Calculated properties

Cu (copper) (space group Fm-3m), In_Cu–Rh_Cu defect pair, supercell size: 108 sites; RPBE on rescaled r²SCAN geometries (remark: the same calculation in r2SCAN missed its lab check on indium's pairs in Cu and Ag); binding energy of the lowest-energy configuration found (positive = attractive): 0.160 eV